First-principles data

Within ωB97M-V//r²SCAN+rVV10, Si2H6 adsorbed on a-HfO2 with a surface OH coverage of 6.7 per nm² (lateral cell area: 1.19 nm²) (remark: not checked against measurements; one patch of a glass that a learned potential made) is found to have an energy of molecular adsorption, with negative values meaning bound of -0.67 eV. The reaction RuCpEt(CO)2 → RuC9H10O2* (in which its C bonds to the surface's N; RuCpEt(CO)2 = dicarbonyl(cyclopentadienyl)(ethyl)ruthenium) on pristine TiN(100) (lateral cell area: 1.16 nm²) was studied in r²SCAN+rVV10 (remark: this method missed its lab check on barriers; the saddle may be that of another motion), where its activation energy E_a referenced to the adsorbed state equals 0.87 eV and its apparent barrier (transition state vs. separated reactants) equals -0.88 eV.